Cr adatom on a free-standing 1H-MoS2 monolayer containing a single top-layer S vacancy; rev-vdW-DF2 on r²SCAN+rVV10 geometries (remark: not checked against measurements; assumes that the spin changes freely); activation energy for passing through the sheet from above, starting from the landing site 2.93 eV; through-sheet diffusion barrier from below, starting at the landing site 1.83 eV
wurtzite ZnO doped with 16.7% Mg on the cation sites, single-domain (0001) epitaxial film, +3% biaxial strain, alloy modeled by one Zn40Mg8O48 SQS; r²SCAN+rVV10; clamped-ion term e33^(0) -0.47 C/m2; relaxed-ion minus clamped-ion piezoelectric constant e33 2.48 C/m2; C33 (clamped-ion) 259 GPa
Heusler Cu2HfAl; PBEsol + Boltzmann transport with electron-phonon scattering (remark: the same calculation in r2SCAN missed its lab check); intrinsic (phonon-limited) resistivity ρ at 295 K 13.3 μΩ cm; electron mean free path at 295 K, ρλ/ρ_ph 8.75 nm
bare TiSi2(001) in the C54 phase, reaction MoO2Cl2 → MoO2Cl* + Cl* at a full inhibitor layer of pyridine (bound by pyridine → C5H4N* + H*; 3.8 per nm²), less one molecule per cell,, at a gas pressure of 10 Pa, in a 1.57 nm² simulation cell; transition-state theory on rev-vdW-DF2//r²SCAN+rVV10 (remark: not checked against measurements; from a constrained structure, not a true saddle; other bonds change too; the slab has a lower form; with estimated vibrations); common logarithm of the rate coefficient for the reverse process (per second) at 400 °C 11.5
amorphous InGaZnO_x (In/Ga/Zn molar ratio 4/1/1), O atom (bonded to 3 In and 1 Ga at 1.98 to 2.32 Å), pristine, quenched model 4; r²SCAN with semicore states (remark: such values missed their lab check; a learned potential made the glass); ¹⁷O quadrupolar coupling constant C_Q 2.19 MHz
reaction Mo(EtCp)2* → Mo(EtCp)* + (EtCp)* on Mo(110); r²SCAN+rVV10//rev-vdW-DF2 (remark: the same calculation in rev-vdW-DF2 missed its lab check); E_TS − E_IS, with the adsorbed reactant as initial state 0.55 eV
the gas-phase ion-pair formation e⁻ + tBu-dad → (CH3)3CNCHCHNC(CH2)(CH3)2⁺ (rearranged) + H⁻ + e⁻, parent molecule: 1,4-di-tert-butyl-1,4-diazabutadiene; B2GP-PLYP-D3(BJ)//ωB97X-D3(BJ) (remark: not checked against measurements); E_th (thermochemical, 0 K) 8.28 eV
the gas-phase dissociation CF3OCH3 → CF3 + OCH3, parent molecule: methyl trifluoromethyl ether; ωB97M-V//ωB97X-D3(BJ) (remark: not checked against measurements); energy required to break the bond at T = 0 K 4.46 eV
Co/Si-terminated CoSi(100) with one Co atom 0.1 Å below the surface replaced by In, relaxed In position: off-site; BEEF-vdW on rescaled rev-vdW-DF2 geometries (remark: the same calculation in rev-vdW-DF2 missed its lab check on pure metals); energy change on moving the impurity to this site from an equivalent site 4.3 Å below the surface -3.98 eV
free pair of neutral argon and germanium atoms, lowest electronic state obtained, classical binary collision, repulsive part of the potential only, energy in the centre-of-mass frame; scalar-relativistic PBE0 (remark: not checked against measurements); σ_m at 100 eV 3.74 Å²; σ_m at 300 eV 2.12 Å²; σ_m at 1000 eV 1.06 Å²; σ_m at 3000 eV 0.513 Å²
InGaZnO4 in P2/m, Hg on the Ga site (Hg_Ga), cation-ordered cell, M = 1 μB at charge 0, M = 0 μB at charge -1; HISS; mass-weighted displacement ΔQ between charge states 0 and -1 2.42 amu^½ Å; largest single-atom relaxation between charge states 0 and -1 0.18 Å
pristine TiN(100) against an amorphous SiO2 surface carrying 4.1 OH groups per nm², initial uptake of bis(cyclopentadienyl)ruthenium after the inhibitor ethanol (100 Pa; a layer with a one-molecule gap in each cell wherever it stays), precursor pressure of 10 Pa; transition-state theory on optB88-vdW//r²SCAN+rVV10 (no better than guessing on published processes) (remark: r2SCAN+rVV10 missed its lab check on sticking probabilities; first steps on ideal surfaces, not a film's selectivity; one patch of a glass that a learned potential made; the limits are for a further step that takes 1 s or no time; the slab has a lower form; this approach missed its lab check on selectivity; uptake on TiN(100) may be too low); lower-bound log₁₀ uptake-rate ratio, TiN(100)/SiO2, at 150 °C -20.3; lower-bound log₁₀ uptake-rate ratio, TiN(100)/SiO2, at 250 °C -19.6; lower-bound log₁₀ uptake-rate ratio, TiN(100)/SiO2, at 350 °C -19.1; log10 of the TiN(100)/SiO2 uptake rate ratio, upper limit, at 150 °C -8.8; log10 of the TiN(100)/SiO2 uptake rate ratio, upper limit, at 250 °C -7.9; log10 of the TiN(100)/SiO2 uptake rate ratio, upper limit, at 350 °C -7.3
amorphous In-Zn oxide (In:Zn = 1:1), In atom (bonded to 5 O; 3.90 Å from the defect) at an O vacancy (charge +2; the missing O was bonded to 1 In and 3 Zn; nearest metals Zn at 2.3 Å, Zn at 2.3 Å, Zn at 2.5 Å, In at 2.5 Å and Zn at 3.0 Å); HSE06 on r²SCAN geometries (remark: such values missed their lab check, which had only other elements; a learned potential made the glass); C_Q(¹¹⁵In) 130 MHz
(101)-oriented alpha-cristobalite SiO2 with 4.9 Q3 Si-OH surface sites per nm², band of the O-H stretch of hydrogen-bonded OH bonded to Si (the lower in wavenumber of 2 such; one mode per cell) at the reacting site after the step O-H* + Mo(NtBu)2(NMe2)2 → O-Mo(NtBu)2(NMe2)* + HNMe2, 1.6 nm² supercell; r²SCAN+rVV10 (remark: not checked against measurements; the product may have lower forms); IR intensity per cell with the field normal to the surface 400 km/mol
the gas-phase dissociative ionization e⁻ + GaH(NMe2)2 → Ga(NMe2)2 + H⁺ + 2 e⁻; B2GP-PLYP-D3(BJ)//ωB97X-D3(BJ) (remark: not checked against measurements); E_th (thermochemical, 0 K) 17.00 eV
gaseous ZnEt(OtBu)⁻, doublet, anion of: (tert-butoxo)(ethyl)zinc; ωB97X-D3(BJ) (remark: the ion is at best metastable); Zn–C distance (center to ligand) 2.040 Å; R_Zn–O 1.917 Å; angle between the Zn–C and Zn–O bonds 116 degrees
the gas-phase protolysis TaF5 + HCl → TaClF4 + HF; transition-state theory with Eckart tunneling on PBE0-D3(BJ)//ωB97X-D3(BJ) (remark: the same calculation in ωB97M-V missed its lab check on rates); log10 of the high-pressure-limit rate constant (cm³ molecule⁻¹ s⁻¹) at 100 °C -15.5; log10 of the high-pressure-limit rate constant (cm³ molecule⁻¹ s⁻¹) at 200 °C -15.0; log10 of the high-pressure-limit rate constant (cm³ molecule⁻¹ s⁻¹) at 300 °C -14.6; log10 of the high-pressure-limit rate constant (cm³ molecule⁻¹ s⁻¹) at 400 °C -14.3
gaseous ReF, name: rhenium monofluoride; binary-encounter-Bethe (BEB) theory on Hartree-Fock orbitals with an ωB97M-V threshold (remark: not checked against measurements; its ionization threshold is unsure; Hartree-Fock's electronic state may differ from DFT's; a ground state's spin is unsure); electron-impact ionisation rate coefficient for Maxwellian electrons at kT = 2 eV 3.5e-16 m³/s; electron-impact ionisation rate coefficient for Maxwellian electrons at kT = 3 eV 2.1e-15 m³/s; electron-impact ionisation rate coefficient for Maxwellian electrons at kT = 5 eV 1.1e-14 m³/s; electron-impact ionisation rate coefficient for Maxwellian electrons at kT = 10 eV 4.8e-14 m³/s
β-brass (CuZn) in Pm-3m, (001) top surface, current in that plane and perpendicular to [100], single crystal with fully diffuse surfaces; r²SCAN + a Boltzmann size-effect model (remark: not checked against measurements; its bulk resistivity comes from a calculation that missed its lab check); 295 K resistivity of a square nanowire, 5 nm × 5 nm cross-section 15.7 μΩ cm; 295 K resistivity of a square nanowire, 10 nm × 10 nm cross-section 9.96 μΩ cm; 295 K resistivity of a square nanowire, 20 nm × 20 nm cross-section 7.00 μΩ cm
Mo_Zr in free-standing monolayer 1T-ZrSe2; HSE06 hybrid DFT; stable charge state at midgap Fermi level -1 e; most positive stable charge state 0.00 e; lowest accessible stable charge state q -1 e
the transition state of the gas-phase oxidative addition RhCp + SiH2Cl2 → Rh(SiH2Cl)CpCl, singlet path, step 2 of 2; ωB97X-D3(BJ); imaginary frequency ν‡ (absolute value) 139 cm-1; d(Rh–Cl) of the additional bond between the reactants 2.47 Å; MBO of the extra Rh–Cl bond between the two reactants 0.42; sum of Hirshfeld charges on the atoms of the first reactant 0.19 e
one Ag atom on free-standing pristine monolayer 1T-PtS2, at the transition state for passing through; r²SCAN+rVV10 (remark: the highest hop lies on one face, not in the crossing); energy required to deform the sheet 5.46 eV
vapor-phase elimination of atomic Cl from MoCl5(AsH3) to give MoCl4(AsH3); ωB97M-V//ωB97X-D3(BJ) (remark: not checked against measurements); energy required to break the bond at T = 0 K 1.62 eV
ZrO2 in the tetragonal P42/nmc structure with Sr replacing 6.25% of the cations, charge-balanced by vacancies on 3.12% of the O sites, Zr30Sr2O62 SQS supercell, one configuration, matched to the polar phase's (111) plane at 0% biaxial strain, own lowest-energy orientation; r²SCAN+rVV10; mean Sr charge state from Bader partitioning, positive for electron loss 1.59 e; mean Zr charge state from Bader partitioning, positive for electron loss 2.69 e; mean O charge state from Bader partitioning, positive for electron loss -1.35 e